We ran DFT (PBEsol) on InAlO3 (space group R3c) and found that its hole effective mass (harmonic mean over directions) is 2.707 mₑ, its G_VRH is 101.8 GPa, its Young's modulus (Voigt–Reuss–Hill average) is 257.1 GPa, its stiffness matrix element C11 is 375.9 GPa, its stiffness matrix element C12 is 155.3 GPa and its stiffness matrix element C13 is 92.35 GPa. We ran DFT-LDA on S-site P (site 2 of 3) in Zr2Sn2S5Se3 (space group Cm) (on 1 of 10 sublattice sites) and found that its theoretical occupied-unoccupied gap is 0.000 eV. We ran BLYP on S-MgCuAl2 (001) (3.5 Å thick film) and found that its DOS within ~0.2 eV of E_F is 0.838 states/eV per atom. When Sn3Si2CGe4 (space group Imm2) is calculated with DFT (r2SCAN), the DOS within ~0.4 eV of E_F is 0.063 states/eV per atom. We ran DFT (PBE) on a neutral Si monovacancy in B20 rhodium silicide (space group P213) (32-atom simulation cell, Si-rich chemical potentials) and found that its formation energy is 1.80 eV. When Cu-site Ag in YPtCu4 (space group F-43m) (on 1 of 16 sublattice sites) is calculated with DFT (PBEsol), the DOS within ~0.4 eV of E_F is 0.484 states/eV per atom. When GeSiO4 (110) (space group I41md) (4.3 Å thick film) is calculated with HSE06@PBE, the ionization potential (IP) is 10.05 eV. When the (11-20) surface of cesium hexafluoroarsenate (CsAsF6) (space group R-3) (11.1 Å thick film) is calculated with DFT (r2SCAN), the CBM depth below vacuum is 3.17 eV. When zinc-blende indium(III) phosphide is calculated with DFT (r2SCAN), the bulk modulus is 69 GPa. Measurements on InP (F-43m) find a bulk modulus of 72.9 GPa. We ran DFT (r2SCAN) on Te-site Sb in SnGeSTe (space group R3m) (on 1 of 7 sublattice sites) and found that its ΔE_sub is 0.74 eV. We ran hybrid DFT (HSE06) on a sheet of 2H-WSSe (space group P63mc) (1 layer) (remark: doubtful) and found that its ionization potential (IP) is 5.47 eV. We ran DFT (PBE) on a neutral O monovacancy (3-fold site) in Zr3GeO8 (space group I-42m) (calculated in a cell of 24 atoms) and found that its mean outward displacement of first-shell atoms from the defect site is -0.026 Å and its displacement d_max of the most displaced host atom is 0.178 Å. When MgFeO2 (space group R-3m) is calculated with DFT (PBEsol), the DOS within ~0.2 eV of E_F is 0.416 states/eV per atom, the spin polarization around the Fermi energy is -100 % and the largest atomic spin magnetic moment is 3.542 μ_B. When β-bismuth(III) arsenate (001) (11.9 Å thick film) is calculated with DFT (PBE), the surface energy is 0.42 J/m2. When Mg4Sn2SiGeN8 (space group P1) is calculated with PET-OMat-S+D3(BJ) (machine-learned potential), the volume per atom is 12.6 A^3/atom. We ran PBEsol+D3 on Si-site Ga in zinc metasilicate (ZnSiO3) (space group R32) (on 1 of 8 sublattice sites) and found that its theoretical largest energy gap near the Fermi level is 3.090 eV and its theoretical occupied-unoccupied gap is 0.000 eV. We ran GFN1-xTB (tight binding) on InGa5Al2P8 (space group I-4) and found that its bulk modulus is 71 GPa. When Fe2CoNi (space group Cmcm) is calculated with PET-OMat-S (machine-learned potential), the bulk modulus is 179 GPa. We ran DFT (r2SCAN) on the (11-20) surface of InBi (space group P63/mmc) (6.5 Å film) and found that its workfunction is 4.55 eV. When a neutral As monovacancy (site 6 of 7) in Ga6AlAs7 (space group Cm) (42-atom cell, μ_i = μ_i(pure element)) is calculated with DFT (PBE) (remark: doubtful: it includes the strain energy of another functional's geometry), the formation energy is 2.65 eV. We ran DFT (PBEsol) on a free-standing 2D crystal of TiPt2S2Se4 (remark: doubtful) and found that its CBM depth below vacuum is 4.93 eV. We ran DFT-LDA on InGaSbAs (11-20) (space group R3m) (10.8 Å thick film) and found that its ionization potential (IP) is 4.87 eV. When the (100) surface of α-PbO2 (space group Pbcn) (10.1 Å film) is calculated with DFT (PBE), the ionization potential (IP) is 7.72 eV. We ran DFT-LDA on MoNbTe4 (space group P-6m2) and found that its DOS within ~0.4 eV of E_F is 0.460 states/eV per atom.